Computed values

r²SCAN predicts that PtGa (Pnma) has a Fermi-level DOS projected onto Pt 5d orbitals (per eV per Pt atom) of 0.14, a Fermi-level DOS projected onto Ga 4s orbitals (per eV per Ga atom) of 0.068 and a Fermi-level DOS projected onto Ga 4p orbitals (per eV per Ga atom) of 0.25.

r²SCAN predicts that Rh2B (Fdd2) has a Fermi-level DOS projected onto Rh 4d orbitals (per eV per Rh atom) of 1.14 and a Fermi-level DOS projected onto B 2p orbitals (per eV per B atom) of 0.11.

r²SCAN predicts that Nb1 Ru5 V6 (Cmmm, #65) has a Fermi-level DOS projected onto Nb 4d orbitals (per eV per Nb atom) of 0.22, a Fermi-level DOS projected onto V 3d orbitals (per eV per V atom) of 1.36 and a Fermi-level DOS projected onto Ru 4d orbitals (per eV per Ru atom) of 0.47.

r²SCAN gives Ga1 Rh1 Ru1 V1 (P4mm, #99) a Fermi-level DOS projected onto V 3d orbitals (per eV per V atom) of 1.37, a Fermi-level DOS projected onto Ru 4d orbitals (per eV per Ru atom) of 0.46, a Fermi-level DOS projected onto Rh 4d orbitals (per eV per Rh atom) of 0.51, a Fermi-level DOS projected onto Ga 4s orbitals (per eV per Ga atom) of 0.017 and a Fermi-level DOS projected onto Ga 4p orbitals (per eV per Ga atom) of 0.080.

r²SCAN predicts that As1 Ir1 Na1 (P4/nmm, #129) has a Fermi-level DOS projected onto Ir 5d orbitals (per eV per Ir atom) of 0.72, a Fermi-level DOS projected onto As 4s orbitals (per eV per As atom) of 0.090 and a Fermi-level DOS projected onto As 4p orbitals (per eV per As atom) of 0.60.

r²SCAN gives Au1 La8 Pt5 (I4̄, #82) a Fermi-level DOS projected onto La 5d orbitals (per eV per La atom) of 1.21, a Fermi-level DOS projected onto La 4f orbitals (per eV per La atom) of 0.16, a Fermi-level DOS projected onto Pt 5d orbitals (per eV per Pt atom) of 0.14 and a Fermi-level DOS projected onto Au 5d orbitals (per eV per Au atom) of 0.066.

r²SCAN predicts that Ni1 Pb3 Tb5 (P6₃/mcm, #193) has a Fermi-level DOS projected onto Tb 5d orbitals (per eV per Tb atom) of 1.06, a Fermi-level DOS projected onto Ni 3d orbitals (per eV per Ni atom) of 0.44, a Fermi-level DOS projected onto Pb 6s orbitals (per eV per Pb atom) of 0.016 and a Fermi-level DOS projected onto Pb 6p orbitals (per eV per Pb atom) of 0.23.

r²SCAN gives Ag1 Mg4 Zn3 (R3̄m, #166) a Fermi-level DOS projected onto Ag 4d orbitals (per eV per Ag atom) of 0.026 and a Fermi-level DOS projected onto Zn 3d orbitals (per eV per Zn atom) of 0.004.

r²SCAN gives Rh4 Si2 Zn1 (P4/mmm, #123) a Fermi-level DOS projected onto Rh 4d orbitals (per eV per Rh atom) of 0.38, a Fermi-level DOS projected onto Zn 3d orbitals (per eV per Zn atom) of 0.013 and a Fermi-level DOS projected onto Si 3p orbitals (per eV per Si atom) of 0.16.

r²SCAN+rVV10 predicts that Nb8 Pt1 S20 (C2/m, #12) has a Fermi-level DOS projected onto Pt 5d orbitals (per eV per Pt atom) of 0.073, a Fermi-level DOS projected onto Nb 4d orbitals (per eV per Nb atom) of 0.61 and a Fermi-level DOS projected onto S 3p orbitals (per eV per S atom) of 0.10.

r²SCAN gives Bi1 In2 Mg3 (P4/mmm, #123) a Fermi-level DOS projected onto In 5s orbitals (per eV per In atom) of 0.12, a Fermi-level DOS projected onto In 5p orbitals (per eV per In atom) of 0.48, a Fermi-level DOS projected onto Bi 6s orbitals (per eV per Bi atom) of 0.027 and a Fermi-level DOS projected onto Bi 6p orbitals (per eV per Bi atom) of 0.42.

r²SCAN predicts that Hf2Zr3N4 (P-3m1) has a Fermi-level DOS projected onto Hf 5d orbitals (per eV per Hf atom) of 0.30, a Fermi-level DOS projected onto Zr 4d orbitals (per eV per Zr atom) of 0.86 and a Fermi-level DOS projected onto N 2p orbitals (per eV per N atom) of 0.11.

r²SCAN gives Sc2Rh3Ga2 (C2/m) a Fermi-level DOS projected onto Sc 3d orbitals (per eV per Sc atom) of 0.35, a Fermi-level DOS projected onto Rh 4d orbitals (per eV per Rh atom) of 0.27, a Fermi-level DOS projected onto Ga 4s orbitals (per eV per Ga atom) of 0.030 and a Fermi-level DOS projected onto Ga 4p orbitals (per eV per Ga atom) of 0.37.

r²SCAN gives La2 Rh3 Sb4 Zn1 (P4̄m2, #115) a Fermi-level DOS projected onto La 5d orbitals (per eV per La atom) of 0.49, a Fermi-level DOS projected onto La 4f orbitals (per eV per La atom) of 0.11, a Fermi-level DOS projected onto Rh 4d orbitals (per eV per Rh atom) of 0.49, a Fermi-level DOS projected onto Zn 3d orbitals (per eV per Zn atom) of 0.010, a Fermi-level DOS projected onto Sb 5s orbitals (per eV per Sb atom) of 0.059 and a Fermi-level DOS projected onto Sb 5p orbitals (per eV per Sb atom) of 0.27.

r²SCAN+rVV10 gives As3 La8 Se1 Te4 (R3̄m, #166) a Fermi-level DOS projected onto La 5d orbitals (per eV per La atom) of 0.62, a Fermi-level DOS projected onto La 4f orbitals (per eV per La atom) of 0.10, a Fermi-level DOS projected onto As 4s orbitals (per eV per As atom) of 0.002, a Fermi-level DOS projected onto As 4p orbitals (per eV per As atom) of 0.055, a Fermi-level DOS projected onto Te 5s orbitals (per eV per Te atom) of 0.002 and a Fermi-level DOS projected onto Te 5p orbitals (per eV per Te atom) of 0.066.

r²SCAN gives Ga4 Ru5 Sc1 (P4/mmm, #123) a Fermi-level DOS projected onto Sc 3d orbitals (per eV per Sc atom) of 0.31, a Fermi-level DOS projected onto Ru 4d orbitals (per eV per Ru atom) of 1.51, a Fermi-level DOS projected onto Ga 4s orbitals (per eV per Ga atom) of 0.014 and a Fermi-level DOS projected onto Ga 4p orbitals (per eV per Ga atom) of 0.16.

r²SCAN gives Fe1 Sc1 Si2 Zr1 (C2/m, #12) a Fermi-level DOS projected onto Sc 3d orbitals (per eV per Sc atom) of 0.82, a Fermi-level DOS projected onto Zr 4d orbitals (per eV per Zr atom) of 0.50, a Fermi-level DOS projected onto Fe 3d orbitals (per eV per Fe atom) of 0.65 and a Fermi-level DOS projected onto Si 3p orbitals (per eV per Si atom) of 0.12.

r²SCAN gives Ta1 W1 (C2/m, #12) a Fermi-level DOS projected onto Ta 5d orbitals (per eV per Ta atom) of 0.61 and a Fermi-level DOS projected onto W 5d orbitals (per eV per W atom) of 0.44.

r²SCAN predicts that Sc2Hf2Zr (Cmcm) has a Fermi-level DOS projected onto Sc 3d orbitals (per eV per Sc atom) of 1.18, a Fermi-level DOS projected onto Hf 5d orbitals (per eV per Hf atom) of 1.05 and a Fermi-level DOS projected onto Zr 4d orbitals (per eV per Zr atom) of 1.24.

r²SCAN predicts that CaPtGe2 (Cmcm) has a Fermi-level DOS projected onto Ca 3d orbitals (per eV per Ca atom) of 0.22, a Fermi-level DOS projected onto Pt 5d orbitals (per eV per Pt atom) of 0.20, a Fermi-level DOS projected onto Ge 4s orbitals (per eV per Ge atom) of 0.035 and a Fermi-level DOS projected onto Ge 4p orbitals (per eV per Ge atom) of 0.29.

r²SCAN gives Sc2AuIn (Fm-3m) a Fermi-level DOS projected onto Sc 3d orbitals (per eV per Sc atom) of 0.83, a Fermi-level DOS projected onto Au 5d orbitals (per eV per Au atom) of 0.12, a Fermi-level DOS projected onto In 5s orbitals (per eV per In atom) of 0.012 and a Fermi-level DOS projected onto In 5p orbitals (per eV per In atom) of 0.19.

r²SCAN gives Ag2 Ga5 Zn5 (C2/m, #12) a Fermi-level DOS projected onto Ag 4d orbitals (per eV per Ag atom) of 0.047, a Fermi-level DOS projected onto Zn 3d orbitals (per eV per Zn atom) of 0.009, a Fermi-level DOS projected onto Ga 4s orbitals (per eV per Ga atom) of 0.11 and a Fermi-level DOS projected onto Ga 4p orbitals (per eV per Ga atom) of 0.31.

r²SCAN gives TiV5Ru6 (Immm) a Fermi-level DOS projected onto Ti 3d orbitals (per eV per Ti atom) of 0.43, a Fermi-level DOS projected onto V 3d orbitals (per eV per V atom) of 1.30 and a Fermi-level DOS projected onto Ru 4d orbitals (per eV per Ru atom) of 0.47.

r²SCAN gives Cr1 Mn5 Ti4 (P4/mmm, #123) a Fermi-level DOS projected onto Ti 3d orbitals (per eV per Ti atom) of 0.62, a Fermi-level DOS projected onto Cr 3d orbitals (per eV per Cr atom) of 0.46 and a Fermi-level DOS projected onto Mn 3d orbitals (per eV per Mn atom) of 0.77.

r²SCAN gives Au1 Si1 U1 (P6̄m2, #187) a Fermi-level DOS projected onto U 6d orbitals (per eV per U atom) of 0.76, a Fermi-level DOS projected onto U 5f orbitals (per eV per U atom) of 1.00, a Fermi-level DOS projected onto Au 5d orbitals (per eV per Au atom) of 0.097 and a Fermi-level DOS projected onto Si 3p orbitals (per eV per Si atom) of 0.23.

r²SCAN gives Ag1 Ca1 Zn1 (Ima2, #46) a Fermi-level DOS projected onto Ca 3d orbitals (per eV per Ca atom) of 0.57, a Fermi-level DOS projected onto Ag 4d orbitals (per eV per Ag atom) of 0.030 and a Fermi-level DOS projected onto Zn 3d orbitals (per eV per Zn atom) of 0.006.

r²SCAN+rVV10 predicts that N1 Se3 Te4 Y8 (R3̄m, #166) has a Fermi-level DOS projected onto Y 4d orbitals (per eV per Y atom) of 0.63, a Fermi-level DOS projected onto N 2p orbitals (per eV per N atom) of 0.043, a Fermi-level DOS projected onto Te 5s orbitals (per eV per Te atom) of 0.005, a Fermi-level DOS projected onto Te 5p orbitals (per eV per Te atom) of 0.099 and a Fermi-level DOS projected onto Se 4p orbitals (per eV per Se atom) of 0.044.

r²SCAN predicts that ScRhIrAl (F-43m) has a Fermi-level DOS projected onto Sc 3d orbitals (per eV per Sc atom) of 0.089, a Fermi-level DOS projected onto Rh 4d orbitals (per eV per Rh atom) of 0.098, a Fermi-level DOS projected onto Ir 5d orbitals (per eV per Ir atom) of 0.085 and a Fermi-level DOS projected onto Al 3p orbitals (per eV per Al atom) of 0.056.

r²SCAN gives Au6 Ba1 Sn2 (P4/mmm, #123) a Fermi-level DOS projected onto Ba 5d orbitals (per eV per Ba atom) of 0.31, a Fermi-level DOS projected onto Au 5d orbitals (per eV per Au atom) of 0.071, a Fermi-level DOS projected onto Sn 5s orbitals (per eV per Sn atom) of 0.074 and a Fermi-level DOS projected onto Sn 5p orbitals (per eV per Sn atom) of 0.33.

r²SCAN gives Au1 Ga3 Mg3 (C2/m, #12) a Fermi-level DOS projected onto Au 5d orbitals (per eV per Au atom) of 0.062, a Fermi-level DOS projected onto Ga 4s orbitals (per eV per Ga atom) of 0.051 and a Fermi-level DOS projected onto Ga 4p orbitals (per eV per Ga atom) of 0.41.

r²SCAN gives Ag1 Ge1 Hf1 (I4/mmm, #139) a Fermi-level DOS projected onto Hf 5d orbitals (per eV per Hf atom) of 0.44, a Fermi-level DOS projected onto Ag 4d orbitals (per eV per Ag atom) of 0.045, a Fermi-level DOS projected onto Ge 4s orbitals (per eV per Ge atom) of 0.010 and a Fermi-level DOS projected onto Ge 4p orbitals (per eV per Ge atom) of 0.13.

r²SCAN predicts that Ba3 O9 Os1 Ru2 (R3̄m, #166) has a Fermi-level DOS projected onto Ba 5d orbitals (per eV per Ba atom) of 0.038, a Fermi-level DOS projected onto Ru 4d orbitals (per eV per Ru atom) of 0.55, a Fermi-level DOS projected onto Os 5d orbitals (per eV per Os atom) of 0.73 and a Fermi-level DOS projected onto O 2p orbitals (per eV per O atom) of 0.099.